Within DFT-PBEsol, Zn3S2Te (I-4m2) (+2.4% equibiaxial strain in (001)) is found to have an energy relative to the unstrained cell of 5.482 meV/atom and a mean in-plane stress, positive in tension of 1.837 GPa.